{"compound": "O2 adsorbed on GaN(10-10), with one OH on each top Ga and one H on each top N", "system": "coverage 1.01 per nm², intact", "method": "ωB97M-V//r²SCAN+rVV10", "remark": "not checked against measurements", "adsorption energy (negative if bound) [eV]": -0.16}
{"compound": "single Al adatom at an A step (with a square microfacet) of Mg(0001)", "method": "transition-state theory on PBEsol with r²SCAN+rVV10's prefactor", "remark": "the same calculation in r2SCAN+rVV10 missed its lab check on barriers; the adatom is metastable, as it's lower once it enters or rearranges the surface; the prefactor is assumed, and may be tenfold off; only a scale, as the barrier is under 3 kT", "rate per path of descending the step by exchange (250 °C) [s⁻¹]": 2.6e+11, "rate per path of descending the step by exchange (400 °C) [s⁻¹]": 4.3e+11}
{"compound": "cubic diamond (C)", "system": "nitrogen-hydrogen pair (N_C–Hᵢ), spin magnetic moments of 1 and 0 μB in charge states +1 and 0, respectively", "method": "DD-r²SCAN", "remark": "such barriers missed their lab check, and real ones can be far lower", "classical capture barrier from the configuration-coordinate curves (hole capture at charge 0) [eV]": 0.83, "Marcus capture barrier (hole capture at charge 0) [eV]": 0.05}
{"compound": "Mg on Ga's site with added H near the interface of SiO2 on the polar faces of GaN", "system": "at a depth of 3.5 Å in GaN, measured from interface 1 between its Ga face (0001) and SiO₂", "method": "HISS", "remark": "one site in one model; not checked against measurements", "binding energy (positive if bound) relative to a free H atom (charge 0 before and after) [eV]": 4.14, "binding energy (positive if bound) relative to a free H atom (Fermi level at the VBM of GaN) [eV]": 4.14, "binding energy (positive if bound) relative to a free H atom (Fermi level at mid-gap of GaN) [eV]": 2.46, "binding energy (positive if bound) relative to a free H atom (Fermi level at the CBM of GaN) [eV]": 0.43}
{"compound": "amorphous In-Ga-Zn-O (In:Ga:Zn = 1:3:2)", "system": "O atom (bonded to 1 In, 1 Ga and 1 Zn; 2.47 Å from the defect) at interstitial H (charge -1; as H on metal; nearest metals In at 1.8 Å, In at 2.3 Å, Ga at 2.4 Å, Ga at 2.7 Å and Ga at 3.1 Å)", "method": "LAK on r²SCAN geometries", "remark": "such values missed their lab check; a learned potential made the glass; usually not the lowest form at this charge; includes a lasting rearrangement of the glass; the sign means little, as η is near 1", "quadrupole coupling C_Q of ¹⁷O [MHz]": -4.77}
{"compound": "clean Ru(0001)", "system": "Cl atom (bonded to Ta, and to Ru of the surface; one of 2 alike) of intact adsorbed TaCl5, surface coverage 0.99 nm⁻²", "method": "RPBE ΔSCF on r²SCAN+rVV10 geometries", "remark": "not checked against measurements", "core-level Cl 2p3/2 binding-energy shift (relative to Cl bonded to Ta in gaseous TaCl5, a mean over 5 such atoms, after adding the adsorbate-free surface's work function) [eV]": -1.93}
{"compound": "Ge(111), with one Br on each top Ge atom", "system": "etch step (*Ge)3GeBr + H2O(g) → (*Ge)2GeBr(OH) + *GeH (H2O breaking the Ge-Ge back bond), 1.25 nm² cell", "method": "RPBE//r²SCAN+rVV10", "remark": "r2SCAN+rVV10 missed its lab check on barriers", "activation barrier (from the adsorbed state) [eV]": 3.09, "transition-state energy (relative to the separated reactants) [eV]": 3.12, "reverse barrier [eV]": 1.13, "overall barrier (largest rise from any state to a later one) [eV]": 3.12}
{"compound": "bare wurtzite ZnO(10-10)", "system": "reaction H2 → H* + H* (dissociative adsorption), lateral cell size 1.34 nm²", "method": "HSE06-D3(BJ)//r²SCAN+rVV10", "remark": "not checked against measurements", "adsorption energy before reaction (negative if bound) [eV]": -0.20, "reaction energy (from the separated reactants to the product, at the best site found) [eV]": -0.68}
{"compound": "cubic La₂O₃", "space_group": "Ia3̄", "system": "sulfur-on-oxygen substitution (S_O)", "method": "hybrid DFT (HSE06)", "emission width at 300 K (hole capture at charge -1) [eV]": 0.56}
{"compound": "reaction Al(iPr-amd)(C2H5)* → Al(iPr-amd)* + C2H5* on Al/Cu-terminated η2-CuAl(001) (axes b < c < a)", "system": "iPr-amd: N,N'-diisopropylacetamidinate", "method": "rev-vdW-DF2", "Al-C distance in the transition state (breaking bond) [Å]": 2.89, "magnitude of the transition state's imaginary frequency (rigid slab) [cm-1]": 55, "net Bader charge on the adsorbate in the transition state [e]": 0.15, "zero-point correction to the forward barrier [eV]": -0.03}
{"compound": "silicon dangling bond backed by two Si and one Ge near the interface of SiO₂ on Si₀.₅Ge₀.₅(001) biaxially strained to Si", "system": "0.8 Å into the Si0.5Ge0.5 from interface 2, total charge 0, reaction: Si-H + H2O → Si-OH + H2", "method": "DFT (r2SCAN)", "remark": "one path at one site in one model; only H's modes are counted; not checked against measurements", "zero-point correction to the forward barrier (with hydrogen) [eV]": -0.141, "zero-point correction to the forward barrier (with deuterium) [eV]": -0.100, "zero-point correction to the reverse barrier (with hydrogen) [eV]": -0.029, "zero-point correction to the reverse barrier (with deuterium) [eV]": -0.020, "zero-point correction to the reaction energy (with hydrogen) [eV]": -0.112, "zero-point correction to the reaction energy (with deuterium) [eV]": -0.079}
{"compound": "2H-MoS₂", "space_group": "P6₃/mmc", "system": "oxygen-tantalum pair (O_S–Ta_Mo), 2H polytype, at the measured lattice, charge -1, atom: O with 1 Ta at 2.06 Å and 2 Mo at 2.08 Å, part of the defect", "method": "PBEsol ΔSCF on r²SCAN geometries", "remark": "such values missed their lab check", "core-level O 1s binding-energy shift (relative to O on S's site at charge 0) [eV]": -0.51}
{"compound": "amorphous LaAlO₃ network", "system": "reaction La-O + H2 → La-H + H-O of one molecule with one La-O bond, at a representative 2.5 Å La–O bond, with the attacked La coordinated by 8 O, and the leaving O by 1 Al and 3 La at 92°, 98° and 104° to that bond", "method": "r²SCAN on r²SCAN+rVV10 geometries", "remark": "not checked against measurements; a learned potential made the glass; other bonds change too; the search is unsure in glasses with a metal; includes a lasting rearrangement of the glass", "energy of the molecule beside the bond before it reacts (relative to the free gas and the empty glass) [eV]": 1.16}
{"compound": "polar Pca2₁ phase of HfO₂ with 6.25 cat.% Ba and 6.25 cat.% Mo", "system": "zero stress, one Hf₂₈Ba₂Mo₂O₆₄ SQS supercell, best unconstrained minimum-energy path found for switching 32 f.u.", "method": "DFT-LDA", "remark": "not checked against measurements; the saddle is unconfirmed", "switching barrier [meV per formula unit]": 12.0}
{"compound": "amorphous SnO₂ network", "system": "one H2 molecule, most stable site in a single supercell, center 1.91 Å from the nearest unperturbed host atom, shortest guest–host distance d(H–O) = 1.84 Å", "method": "r²SCAN+rVV10", "remark": "not checked against measurements; a learned potential made the glass; for the intact gas, which may also react with the glass", "solution energy (from the free gas, negative if bound) [eV]": 0.46, "zero-point correction to the solution energy [eV]": 0.16}
{"compound": "initial complex formed between Zr(OH)₃Cl and H₂O in the gas phase before protolytic cleavage to Zr(OH)₄ and HCl", "system": "spin-zero state", "method": "r²SCAN-D4//ωB97X-D3(BJ)", "remark": "not checked against measurements", "enthalpy at 298 K relative to the separated reactants [kJ/mol]": -57.2}
{"compound": "aqueous hydrolysis of the B-N bond in the boron nitride cluster model B(NH₂)₂-NHB(NH₂)₂", "system": "associative mechanism, in pure water, 3 extra water molecules treated explicitly", "method": "ωB97M-V/SMD//B3LYP-D4", "remark": "this method missed its lab check", "Gibbs energy of the reactant complex relative to the separated reactants (25 °C) [kJ/mol]": 14.6, "Gibbs energy of the first transition state relative to the separated reactants (B-O forms, 25 °C) [kJ/mol]": 96.9, "Gibbs energy of the first intermediate relative to the separated reactants (adduct, 25 °C) [kJ/mol]": 18.5, "Gibbs energy of the second intermediate relative to the separated reactants (adduct, 25 °C) [kJ/mol]": 48.0, "Gibbs energy of the third intermediate relative to the separated reactants (adduct, 25 °C) [kJ/mol]": 37.9, "Gibbs energy of the fourth transition state relative to the separated reactants (B-N breaks, 25 °C) [kJ/mol]": 39.8}
{"compound": "acetylacetone (enol) adsorbed on AlN(0001), with OH on three in four of the top Al atoms and H2O on the rest", "system": "molecular adsorbate, areal density 1.00 nm⁻²", "method": "rev-vdW-DF2//r²SCAN+rVV10", "remark": "not checked against measurements; the slab has an unscreened polarization field; the surface is metastable, as it has a lower form", "adsorption energy (negative if bound) [eV]": -0.58}
{"compound": "vapor-phase SiHCl insertion into a bond of SiBr₄ producing SiHBrClSiBr₃", "method": "transition-state theory with Eckart tunneling on CCSD(T)//ωB97X-D3(BJ)", "remark": "the same calculation in ωB97M-V missed its lab check on rates; may be far slower at low pressure; its basis overbinds saddles with such heavy atoms, so the barrier is probably too low", "log10 of the rate constant in cm³ molecule⁻¹ s⁻¹ (100 °C, high-pressure limit)": -16.4, "log10 of the rate constant in cm³ molecule⁻¹ s⁻¹ (200 °C, high-pressure limit)": -16.0, "log10 of the rate constant in cm³ molecule⁻¹ s⁻¹ (300 °C, high-pressure limit)": -15.6, "log10 of the rate constant in cm³ molecule⁻¹ s⁻¹ (400 °C, high-pressure limit)": -15.4}
{"compound": "reaction Co(iPr-amd)2(g) + 2/3 Si3H8(g) → CoSi2(s) + 4 CH3CCH(g) + 2 CH3CN(g) + 26/3 H2(g) + N2(g)", "system": "iPr-amd: N,N'-diisopropylacetamidinate", "method": "ωB97M-V with measured sublimation enthalpies and rev-vdW-DF2's formation energy of the solid", "remark": "this method missed its lab check", "reaction enthalpy at 298 K [eV]": 9.15}
{"compound": "hafnium oxide (HfO₂)", "space_group": "Pca2₁", "system": "magnesium-yttrium pair (Mg_Hf–Y_Hf), lowest-energy configuration for each charge state", "method": "hybrid DFT (HSE06)", "remark": "the supercell may bias an open shell's anisotropy; not checked against measurements", "transition level above the valence band top at a hydrostatic volume change of -1.5% (0/-1) [eV]": 0.932, "transition level above the valence band top at a hydrostatic volume change of +1.5% (0/-1) [eV]": 0.942, "transition level above the valence band top at -2% biaxial strain in the (001) plane (0/-1) [eV]": 0.925, "transition level above the valence band top at +2% biaxial strain in the (001) plane (0/-1) [eV]": 0.923, "transition level above the valence band top at -1% strain under uniaxial stress along [100] (0/-1) [eV]": 0.951, "transition level above the valence band top at +1% strain under uniaxial stress along [100] (0/-1) [eV]": 0.924}
{"compound": "(111)-oriented CaTiO₃/CaHfO₃ perovskite superlattice", "system": "cation planes per layer: 3/1, cell: stress-free, space group: P21/c, axes: pseudocubic a ≤ b ≤ c, T: 0 K, single domain, constant strain", "method": "r²SCAN+rVV10 with PBEsol's Born charges and ε∞", "remark": "this method missed its lab check; r2SCAN+rVV10 overestimates undoped CaTiO3's permittivity", "mean static permittivity": 112, "static permittivity normal to the layers": 89.4, "static permittivity along a": 102, "static permittivity along b": 116, "static permittivity along c": 116}
{"compound": "Ni-for-Al substitution at the Σ7 [1̄11] (321) symmetrical tilt GB of RuAl (CsCl prototype)", "system": "solute coverage 1.0 atoms/nm²", "method": "RPBE", "remark": "not checked against measurements", "segregation energy from the same sort of site in bulk RuAl (negative if bound) (most stable site) [eV]": -0.29}
{"compound": "Si–O bond cleavage in SiF₃-OPO(OH)₂ (a cluster model of phosphosilicate glass) by HF₂⁻ in aqueous solution", "system": "1 M etchant, 3 more waters treated explicitly, associative channel", "method": "r²SCAN-D4/SMD//B3LYP-D4", "remark": "this method missed its lab check", "Gibbs energy of the reactant complex relative to the separated reactants (25 °C) [kJ/mol]": -35.9}